Computed values

Calculations on a Mg–vacancy defect pair (Mg_{Ga}–V_{Ga}) in β-Ga₂O₃ (C2/m) (4-fold O-coordinated Ga site (mean distance 1.84 Å) and 6-fold O-coordinated Ga site (mean distance 2.00 Å), total magnetic moment 2 μB for q = -2 and 1 μB for q = -3, metastable configuration for q = -3) with HSE06 + one-dimensional multiphonon theory (remark: the pair isn't bound at some charges; the host also self-traps holes; its two charges lie on unlike sites; from an extrapolated curve; other routes probably dominate; such values missed their lab check badly, and real capture can be far faster) yield a σp(T = 300 K) for direct multiphonon capture of a hole at a defect of charge -3 of 2.8e-17 cm², a σp(T = 150 K) for direct multiphonon capture of a hole at a defect of charge -3 of 1.1e-17 cm², a σp(T = 450 K) for direct multiphonon capture of a hole at a defect of charge -3 of 9.9e-17 cm², a hole capture coefficient Cp at 300 K by direct multiphonon capture, initial charge state -3 of 1.7e-10 cm³/s and a thermal activation energy of σp near 300 K, hole capture by the defect in charge state -3 of 0.07 eV. With HISS + one-dimensional multiphonon theory with HSE06 coupling, we obtain for substitutional Mn on the Al site in rhombohedral perovskite LaAlO₃ (overall spin moment 3 μB when the defect charge is +1, 4 μB when it is 0) (remark: a lower electronic state was found; the carrier changes its orbital on the way; from an extrapolated curve; other routes probably dominate; such values missed their lab check badly, and real capture can be far faster) a direct multiphonon-emission cross section for conduction-band electron capture at 300 K, q = +1 of 2e-22 cm². With HISS + one-dimensional multiphonon theory with HSE06 coupling, we obtain for N on O's site next to Zn on Ga's site in InGaZnO4 (P2/m) (with its cations ordered, on the O site with 2 Ga + 2 Zn neighbours at a mean 1.99 Å, net spin 2 μB at charge 0 and 1 μB at charge -1, in a metastable form at charge -1) (remark: one charge is never the lowest (negative U); the pair isn't bound at some charges; other routes probably dominate; depends on where the coupling is taken; such values missed their lab check badly, and real capture can be far faster) a direct multiphonon-emission cross section for conduction-band electron capture at 300 K, q = 0 of 4.7e-21 cm². With r2SCAN + one-dimensional multiphonon theory with HSE06 coupling, we obtain for an O–vacancy defect pair (O_{N}–V_{N}) in hexagonal GaN (spin-polarized, total moment 0 μB at charge state +2 and 1 μB at charge state +1, not the lowest-energy structure but a metastable one at charge state +2) (remark: the pair isn't bound at some charges; other routes probably dominate; such values missed their lab check badly, and real capture can be far faster) a σp(T = 300 K) for direct multiphonon capture of a hole at a defect of charge +1 of 1e-22 cm². Calculations on O on C's site next to a vacancy of C in 4H-SiC (P63mc) (on the hexagonal site of C and the quasi-cubic site of C, net spin 0 μB at charge 0 and 1 μB at charge -1, in a metastable form at charge 0) with DD-r2SCAN + one-dimensional multiphonon theory with HSE06 coupling (remark: from an extrapolated curve; such values missed their lab check badly, and real capture can be far faster) yield a direct multiphonon-emission cross section for conduction-band electron capture at 300 K, q = 0 of 2.7e-15 cm². With HSE06 + one-dimensional multiphonon theory, we obtain for a Hf–Mg defect pair (Hf_{Si}–Mg_{Si}) in beta-Si₃N₄ (P6₃/m) (overall spin moment 0 μB when the defect charge is 0, 1 μB when it is -1) (remark: one vibration describes it poorly; other routes probably dominate; such values missed their lab check badly, and real capture can be far faster) a σp(T = 300 K) for direct multiphonon capture of a hole at a defect of charge -1 of 7e-18 cm², a σp(T = 150 K) for direct multiphonon capture of a hole at a defect of charge -1 of 7.2e-22 cm², a σp(T = 450 K) for direct multiphonon capture of a hole at a defect of charge -1 of 1.8e-16 cm², a hole capture coefficient Cp at 300 K by direct multiphonon capture, initial charge state -1 of 8.1e-11 cm³/s and a thermal activation energy of σp near 300 K, hole capture by the defect in charge state -1 of 0.25 eV. Calculations on Tc on Ga's site in zinc-blende GaAs (F-43m) (net spin 1 μB at charge +1 and 0 μB at charge 0) with r2SCAN + one-dimensional multiphonon theory with HSE06 coupling (remark: other routes probably dominate; such values missed their lab check badly, and real capture can be far faster) yield a σp(T = 300 K) for direct multiphonon capture of a hole at a defect of charge 0 of 6.7e-18 cm². With DD-r2SCAN + one-dimensional multiphonon theory with HSE06 coupling, we obtain for substitutional Br on the O site in bixbyite In₂O₃ (Ia3̄) (overall spin moment 1 μB when the defect charge is +2, 0 μB when it is +1) (remark: the host also self-traps holes; from an extrapolated curve; the repulsion is overstated; such values missed their lab check badly, and real capture can be far faster) a σp(T = 300 K) for direct multiphonon capture of a hole at a defect of charge +1 of 6.5e-21 cm². With HSE06 + one-dimensional multiphonon theory, we obtain for substitutional W on the Al site in α-Al₂O₃ (overall spin moment 0 μB when the defect charge is +3, 1 μB when it is +2) (remark: the carrier changes its orbital on the way; a lower state was found; the repulsion is overstated; such values missed their lab check badly, and real capture can be far faster) a σp(T = 300 K) for direct multiphonon capture of a hole at a defect of charge +2 of 1.1e-24 cm², a σp(T = 450 K) for direct multiphonon capture of a hole at a defect of charge +2 of 1e-23 cm² and a hole capture coefficient Cp at 300 K by direct multiphonon capture, initial charge state +2 of 8.8e-18 cm³/s. Calculations on a B–vacancy defect pair (B_{Si}–V_{Si}) in zincblende SiGe (ordered alloy, total magnetic moment 2 μB for q = -1 and 1 μB for q = -2) with r2SCAN + one-dimensional multiphonon theory with HSE06 coupling (remark: the spin is unsure; the pair isn't bound at some charges; such values missed their lab check badly, and real capture can be far faster) yield a direct multiphonon-emission cross section for conduction-band electron capture at 300 K, q = -1 of 3.2e-17 cm². With r2SCAN + one-dimensional multiphonon theory with HSE06 coupling, we obtain for the H interstitial in α-BeO (overall spin moment 1 μB when the defect charge is 0, 0 μB when it is -1) (remark: one charge is never the lowest (negative U); other routes probably dominate; such values missed their lab check badly, and real capture can be far faster) a σp(T = 300 K) for direct multiphonon capture of a hole at a defect of charge -1 of 1.2e-16 cm². With r2SCAN + one-dimensional multiphonon theory with HSE06 coupling, we obtain for Cu on Zn's site next to a vacancy of Zn in wurtzite ZnO (P63mc) (net spin 2 μB at charge -1 and 1 μB at charge -2, in a metastable form at charge -1) (remark: from an extrapolated curve; such values missed their lab check badly, and real capture can be far faster) a σp(T = 300 K) for direct multiphonon capture of a hole at a defect of charge -2 of 4.8e-15 cm². Calculations on Hg on Ti's site in tetragonal SrTiO3 (I4/mcm) (net spin 1 μB at charge -1 and 0 μB at charge -2) with DD-r2SCAN + one-dimensional multiphonon theory with HSE06 coupling (remark: one charge is never the lowest (negative U); the carrier changes its orbital on the way; depends on the cell's size; may include a distortion of the host itself; such values missed their lab check badly, and real capture can be far faster) yield a direct multiphonon-emission cross section for conduction-band electron capture at 300 K, q = -1 of 1.5e-20 cm². With DD-r2SCAN + one-dimensional multiphonon theory with HSE06 coupling, we obtain for substitutional Sr on the Hf site in Hf1 O2 (Pca2₁) (overall spin moment 1 μB when the defect charge is +1, 0 μB when it is 0) (remark: the same atoms are lower as another defect; from an extrapolated curve; near or past the s-wave limit, so it only shows fast capture; such values missed their lab check badly, and real capture can be far faster) a σp(T = 300 K) for direct multiphonon capture of a hole at a defect of charge 0 of 2.6e-14 cm². With HSE06 + one-dimensional multiphonon theory, we obtain for substitutional Co on the Si site in sinoite (Si₂N₂O) (overall spin moment 6 μB when the defect charge is +1, 5 μB when it is 0) (remark: such values missed their lab check badly, and real capture can be far faster) a σp(T = 300 K) for direct multiphonon capture of a hole at a defect of charge 0 of 2.3e-15 cm², a σp(T = 150 K) for direct multiphonon capture of a hole at a defect of charge 0 of 1.7e-15 cm², a σp(T = 450 K) for direct multiphonon capture of a hole at a defect of charge 0 of 3e-15 cm², a hole capture coefficient Cp at 300 K by direct multiphonon capture, initial charge state 0 of 1.8e-08 cm³/s and a thermal activation energy of σp near 300 K, hole capture by the defect in charge state 0 of 0.02 eV. Calculations on a Bi–C defect pair (Bi_{Ge}–C_{Ge}) in diamond-cubic Ge (Fd3̄m) (overall spin moment 1 μB when the defect charge is 0, 0 μB when it is -1) with HISS + one-dimensional multiphonon theory with HSE06 coupling (remark: from an extrapolated curve; such values missed their lab check badly, and real capture can be far faster) yield a direct multiphonon-emission cross section for conduction-band electron capture at 300 K, q = 0 of 3.6e-14 cm². Calculations on Sc on Hf's site next to a vacancy of O in HfZrO4 (Pc) (on the O site with 2 Hf + 1 Zr neighbours at a mean 2.11 Å, net spin 0 μB at charge +1 and 1 μB at charge 0) with DD-r2SCAN + one-dimensional multiphonon theory with HSE06 coupling (remark: such values missed their lab check badly, and real capture can be far faster) yield a direct multiphonon-emission cross section for conduction-band electron capture at 300 K, q = +1 of 3.7e-15 cm². Calculations on substitutional Ag on the Si site in quartz (SiO₂) (P3₂21) (overall spin moment 1 μB when the defect charge is 0, 0 μB when it is -1) with r2SCAN + one-dimensional multiphonon theory with HSE06 coupling (remark: a lower electronic state was found; from an extrapolated curve; near or past the s-wave limit, so it only shows fast capture; depends on where the coupling is taken; such values missed their lab check badly, and real capture can be far faster) yield a σp(T = 300 K) for direct multiphonon capture of a hole at a defect of charge -1 of 6.9e-13 cm². Calculations on a C–S defect pair (C_{Si}–S_{Si}) in diamond cubic Si (Fd3̄m) (overall spin moment 1 μB when the defect charge is +1, 0 μB when it is 0) with r2SCAN + one-dimensional multiphonon theory with HSE06 coupling (remark: from an extrapolated curve; other routes probably dominate; such values missed their lab check badly, and real capture can be far faster) yield a σp(T = 300 K) for direct multiphonon capture of a hole at a defect of charge 0 of 8.2e-15 cm². With DD-r2SCAN + one-dimensional multiphonon theory with HSE06 coupling, we obtain for a vacancy of Sn in rutile SnO2 (P42/mnm) (net spin 1 μB at charge -3 and 0 μB at charge -4) (remark: an unsure charge correction; the carrier changes its orbital on the way; from an extrapolated curve; other routes probably dominate; such values missed their lab check badly, and real capture can be far faster) a σp(T = 300 K) for direct multiphonon capture of a hole at a defect of charge -4 of 5.9e-22 cm². With HSE06 + one-dimensional multiphonon theory, we obtain for a Sc monovacancy in cubic Sc₂O₃ (Sc site surrounded by 6 O atoms averaging 2.12 Å away, m_tot(q = -1) = 0 μB, m_tot(q = -2) = 1 μB, q = -2 not in its ground-state configuration) (remark: one charge is never the lowest (negative U); a lower electronic state was found; the carrier changes its orbital on the way; one vibration describes it poorly; from an extrapolated curve; such values missed their lab check badly, and real capture can be far faster) a direct multiphonon-emission cross section for conduction-band electron capture at 300 K, q = -1 of 5.7e-20 cm², a direct multiphonon-emission cross section for conduction-band electron capture at 150 K, q = -1 of 1.4e-20 cm², a direct multiphonon-emission cross section for conduction-band electron capture at 450 K, q = -1 of 1.1e-19 cm², a direct multiphonon rate coefficient for electron capture at T = 300 K into the defect with initial charge q = -1 of 6.5e-13 cm³/s and an Eσ for electron capture near 300 K, initial charge state q = -1 of 0.05 eV. Calculations on substitutional Sb on the Zr site in monoclinic ZrO₂ (overall spin moment 1 μB when the defect charge is 0, 0 μB when it is -1) with HISS + one-dimensional multiphonon theory with HSE06 coupling (remark: one charge is never the lowest (negative U); the host also self-traps holes; other routes probably dominate; such values missed their lab check badly, and real capture can be far faster) yield a σp(T = 300 K) for direct multiphonon capture of a hole at a defect of charge -1 of 1.1e-24 cm². Calculations on substitutional Au on the Al site in 2H-AlN (overall spin moment 3 μB when the defect charge is +1, 2 μB when it is 0) with DD-r2SCAN + one-dimensional multiphonon theory with HSE06 coupling (remark: other routes probably dominate; depends on where the coupling is taken; such values missed their lab check badly, and real capture can be far faster) yield a σp(T = 300 K) for direct multiphonon capture of a hole at a defect of charge 0 of 7.4e-21 cm². Calculations on substitutional Zn on the Ti site in anatase TiO₂ (I4₁/amd) (overall spin moment 1 μB when the defect charge is -1, 0 μB when it is -2) with r2SCAN + one-dimensional multiphonon theory with HSE06 coupling (remark: one charge is never the lowest (negative U); other routes probably dominate; such values missed their lab check badly, and real capture can be far faster) yield a direct multiphonon-emission cross section for conduction-band electron capture at 300 K, q = -1 of 4.7e-21 cm².